First-principles data

At the PET-MAD-S 1.6 (machine-learned potential) level, monoclinic Ba1 Hf1 O6 Sr1 Ti1 [Cm] (+2% uniaxial strain along [001], other dimensions held) shows a strain energy of 4.932 meV per atom and a uniaxial normal stress (compression negative) of 5.819 GPa. At the PBE+D3(BJ) level, monoclinic Ga3 In5 S3 Se5 [Pm] (+3% biaxial strain in the (001) plane, other dimensions held) shows a strain energy of 13.23 meV per atom and an average in-plane normal stress (+ tensile, − compressive) of 2.581 GPa. At the PET-MAD-S 1.6 (machine-learned potential) level, trigonal Al1 In2 Sb3 [P3m1] (+2% uniaxial strain along [11-20], other dimensions held) shows a strain energy of 3.262 meV per atom and a uniaxial normal stress (compression negative) of 1.570 GPa. At the DFT-LDA level, wurtzite CuCl [P6₃mc] (+3% biaxial strain in the (0001) plane) shows a strain energy of 7.692 meV per atom and an average in-plane normal stress (+ tensile, − compressive) of 2.323 GPa. According to PET-OMat-S (machine-learned potential), trigonal Fe8 Mo3 Ti1 [P3m1] (-1% uniaxial strain along [0001]) has a strain energy of 0.821 meV per atom and a uniaxial normal stress (compression negative) of -2.187 GPa. At the DFT (PBEsol) level, tetragonal C1 Hf4 N1 [I4̄m2] (-2.25% biaxial strain in the (001) plane, other dimensions held) (remark: doubtful) shows a strain energy of 26.53 meV per atom. According to PET-OMat-S (machine-learned potential), bcc W (-2% biaxial strain in the (001) plane) has a strain energy of 22.27 meV per atom and an average in-plane normal stress (+ tensile, − compressive) of -11.20 GPa. According to PET-MAD-S 1.6 (machine-learned potential), tetragonal Co1 Ir1 Ni1 Si6 [I4mm] (+3% biaxial strain in the (001) plane) has a strain energy of 11.15 meV per atom and an average in-plane normal stress (+ tensile, − compressive) of 4.319 GPa. At the MACE-MPA-0 (machine-learned potential) level, cubic Hg1 Li3 [Fm3̄m] (+0.8% biaxial strain in the (110) plane) shows a strain energy of 0.365 meV per atom and an average in-plane normal stress (+ tensile, − compressive) of 0.408 GPa. According to GFN1-xTB (tight binding), rhombohedral Bi3 Sb1 Te6 [R3m] (-1% biaxial strain in the (0001) plane) has a strain energy of 1.100 meV per atom and an average in-plane normal stress (+ tensile, − compressive) of -0.585 GPa. According to SevenNet-l3i5 (machine-learned potential), trigonal C5 Si4 Sn1 [P3m1] (+3% uniaxial strain along [1-100], other dimensions held) has a strain energy of 11.78 meV per atom and a uniaxial normal stress (compression negative) of 10.65 GPa. At the PET-OMat-S (machine-learned potential) level, monoclinic Li2 Nb1 O6 Ta1 [C2/m] (+2.4% uniaxial strain along [100], other dimensions held) shows a strain energy of 3.800 meV per atom and a uniaxial normal stress (compression negative) of 3.907 GPa. According to SevenNet-0 (machine-learned potential), HfTa3C4 [Pm-3m] (+1% biaxial strain in the (111) plane) has a strain energy of 2.936 meV per atom and an average in-plane normal stress (+ tensile, − compressive) of 4.074 GPa. At the SevenNet-0 (machine-learned potential) level, 2H-BaMnO₃ [P6₃/mmc] (+2% biaxial strain in the (10-10) plane) (remark: not the ground state) shows a strain energy of 5.905 meV per atom and an average in-plane normal stress (+ tensile, − compressive) of 3.156 GPa. According to GFN1-xTB (tight binding), rhombohedral C2 N3 Ti3 V2 [R3m] (+5.4% shear strain between [0001] and [1-100]) has a strain energy of 8.861 meV per atom and a τ_shear of 6.094 GPa. At the PET-MAD-S 1.6 (machine-learned potential) level, orthorhombic Mo1 O9 W2 [Cmmm] (+2% biaxial strain in the (010) plane) shows a strain energy of 15.65 meV per atom and an average in-plane normal stress (+ tensile, − compressive) of 8.200 GPa.